{"formula": "LiCoMnO4", "sg": "P4_122", "xc": "r²SCANh", "remark": "the magnetic order is undecided", "maximum local magnetic moment [Bohr magnetons]": 2.59, "magnetic polarization J [T]": 0.55, "energy of the lowest non-ferromagnetic order relative to the ferromagnetic state [meV per magnetic atom]": 1}
{"formula": "TlBa2NbO6", "sg": "Fm-3m", "case": "neutral O vacancy (VO)", "xc": "DFT (r2SCAN)", "vacancy-induced change in total magnetic moment [Bohr magnetons]": 0.00}
{"formula": "Hf3Zr2N4", "sg": "C2/m", "case": "(001) surface", "xc": "DFT (r2SCAN)", "specific surface energy [J/m2]": 2.2}
{"formula": "Fe2CoSn3", "sg": "Cmmm", "case": "(110) surface plane", "xc": "DFT (r2SCAN)", "work function [eV]": 4.3}